Simulation summary

monoclinic lanthanum nickel platinum antimonide (La4NiPtSb4) in P2_1/m
functional: DFT-r2SCAN
net spin moment: 0.00 Bohr magnetons per atom

tetragonal yttrium palladium antimonide (Y4Pd3Sb8) in P-42m
functional: DFT-PBE
net spin moment: 0.00 Bohr magnetons per atom

monoclinic Gd6O7NF in Cm
functional: DFT-r2SCAN
net spin moment: 0.00 Bohr magnetons per atom

filled skutterudite ThRu4P12
functional: DFT-HSE06
net spin moment: 0.00 Bohr magnetons per atom

monoclinic cesium gold chloride (CsAuCl4) in C2/c
functional: r2SCAN+rVV10
net spin moment: 0.00 Bohr magnetons per atom

W
functional: DFT-PBE
net spin moment: 0.00 Bohr magnetons per atom

monoclinic LiOH·H2O in P2
functional: r2SCAN+D4
net spin moment: 0.00 Bohr magnetons per atom

monoclinic sodium niobium vanadium oxide (NaNbV2O6) in C2/m
functional: r2SCAN+U
net spin moment: 0.00 Bohr magnetons per atom

Sc(OH)2Br in P-1
functional: r2SCAN+rVV10
net spin moment: 0.00 Bohr magnetons per atom

orthorhombic thallium niobium tungsten oxide (TlNbWO6) in Ima2
functional: DFT-HSE06
net spin moment: 0.00 Bohr magnetons per atom

YScPd in P-62m
functional: DFT-r2SCAN
net spin moment: 0.00 Bohr magnetons per atom

triclinic francium iron tin oxide (FrFeSn2O6) in P-1
functional: DFT-r2SCAN
net spin moment: 0.00 Bohr magnetons per atom

Cs2SrICl3 in P4/nmm
functional: r2SCAN+rVV10
net spin moment: 0.00 Bohr magnetons per atom

Cs2NiPt2Se4 in Fmmm
functional: r2SCAN+rVV10
net spin moment: 0.00 Bohr magnetons per atom

orthorhombic Cs2AsCl5 in Cmcm
functional: r2SCAN+rVV10
net spin moment: 0.00 Bohr magnetons per atom

trigonal manganese nickel antimonide (Mn2Ni2Sb) in P3m1
functional: DFT-r2SCAN
net spin moment: 1.80 Bohr magnetons per atom

tetragonal NaBC2O6 in P-4m2
functional: DFT-HSE06
net spin moment: 0.00 Bohr magnetons per atom

hexagonal Mo5Ge3C in P6_3/mcm
functional: DFT-r2SCAN
net spin moment: 0.00 Bohr magnetons per atom

hexagonal LuRh6SbAs3 in P-6m2
functional: DFT-r2SCAN
net spin moment: 0.00 Bohr magnetons per atom

tetragonal intermetallic Ir5Cu4Zn in P4/n
functional: DFT-PBE
net spin moment: 0.00 Bohr magnetons per atom

RbCuTe in P63/mmc
functional: DFT-PBE
net spin moment: 0.00 Bohr magnetons per atom

trigonal Ga4B9N9S4 in P3m1
functional: r2SCAN+rVV10
net spin moment: 0.00 Bohr magnetons per atom

trigonal LiMnMo2ReO11 in P3
functional: r2SCAN+U
net spin moment: 0.00 Bohr magnetons per atom

Ca2Fe3As4 in Ibam
functional: DFT-r2SCAN
net spin moment: 0.25 Bohr magnetons per atom

monoclinic Si2O3(OH)2 in P2_1
functional: r2SCAN+rVV10
net spin moment: 0.00 Bohr magnetons per atom

tetragonal intermetallic Ti6RuCu3 in P4mm
functional: r2SCAN+rVV10
net spin moment: 0.00 Bohr magnetons per atom

B2 ScAg in Pm-3m
functional: DFT-PBE
net spin moment: 0.00 Bohr magnetons per atom

monoclinic BaRu2O5Cl2 in C2
functional: DFT-r2SCAN
net spin moment: 0.00 Bohr magnetons per atom

orthorhombic Na2H4TeO6 in Fdd2
functional: r2SCAN+rVV10
net spin moment: 0.00 Bohr magnetons per atom

orthorhombic BiOBr in Pnma
functional: DFT-PBE
net spin moment: 0.00 Bohr magnetons per atom

AgCuF6 in P312
functional: DFT-r2SCAN
net spin moment: 0.00 Bohr magnetons per atom

monoclinic indium aluminum chloride (InAlCl4) in P2_1/c
functional: r2SCAN+rVV10
net spin moment: 0.00 Bohr magnetons per atom